Simulation summary

formula; space group; theory; remark; highest phonon wavenumber at q = 0 (without LO–TO splitting) [cm-1]
MgNiSi; P4/nmm; PET-OMat-S (machine-learned potential); without LO-TO splitting; 340
FePtNi; C2; SevenNet-0 (machine-learned potential); without LO-TO splitting; 201
In4GaTe3Se2; R3m; PET-MAD-S 1.6 (machine-learned potential); without LO-TO splitting; 133
Ag8Al; I4/mmm; EAM (force field); without LO-TO splitting; 215
Nb4Mo; I4/m; MACE-MPA-0 (machine-learned potential); without LO-TO splitting; 214
Mg5VRh6; Cmmm; PET-MAD-S 1.6 (machine-learned potential); without LO-TO splitting; 349
BaAgSi; Immm; PET-OMat-S (machine-learned potential); without LO-TO splitting; 360
Ag2SnSe2Te; Cmc2_1; PET-OMAD-S (machine-learned potential); without LO-TO splitting; 230
BaAl2Sn2; P4/nmm; PET-OMAD-S (machine-learned potential); without LO-TO splitting; 270
CsY2TlSe4; P-6m2; DFT-PBEsol; without LO-TO splitting; 224
Hf2RhZn; P4/mmm; DFT-PBEsol; without LO-TO splitting; 166
Pd2TeSe2S; P2_1; DFT-PBEsol; without LO-TO splitting; 341
TiNi5; Cmmm; DFT-PBEsol; without LO-TO splitting; 282
Au2Ag8Zn; C2/m; DFT-PBEsol; without LO-TO splitting; 165
PdNiGeSi; Pmc2_1; PET-OMat-S (machine-learned potential); without LO-TO splitting; 336
WRh3Al2; P4/mmm; PET-OMat-S (machine-learned potential); without LO-TO splitting; 368
Co2Pt2Ni3; I4/mmm; PET-OMat-S (machine-learned potential); without LO-TO splitting; 257
La2SnSe5; Pbam; DFT-PBEsol; without LO-TO splitting; 203
TiPd8; I4/mmm; DFT-PBEsol; without LO-TO splitting; 217
YScCu2O4; P-3m1; DFT-PBEsol; without LO-TO splitting; 733
Zr2Ta3C5; I4/mmm; DFT-PBEsol; without LO-TO splitting; 650
Fe2HfF8; I-42m; PET-OMat-S (machine-learned potential); without LO-TO splitting; 585
CaPt2GeSi; P4/nmm; DFT-PBEsol; without LO-TO splitting; 388
La2RuCo3; P6_3/mmc; DFT (r2SCAN); without LO-TO splitting; 205
MgSc3Au2; P4/mmm; PET-OMat-S (machine-learned potential); without LO-TO splitting; 258
CoPt2O6; P-31m; PET-OMat-S (machine-learned potential); without LO-TO splitting; 588
Pd2Ni; Immm; DFT-PBEsol; without LO-TO splitting; 223
Cs2PtHgBr6; I4/mmm; PET-OMat-S (machine-learned potential); without LO-TO splitting; 225
Sc4Pt3Ga; R-3m; DFT-PBEsol; without LO-TO splitting; 249
TiSn3S8; P2/m; PET-OMAD-S+D3(BJ) (machine-learned potential); "doubtful: it relaxed to a cell whose proportions differ from the given one's by over 8%; without LO-TO splitting"; 354
Ca5PdAg4; P4/mmm; DFT-PBEsol; without LO-TO splitting; 219
Ag2CuZn3; Cmmm; DFT-PBEsol; without LO-TO splitting; 201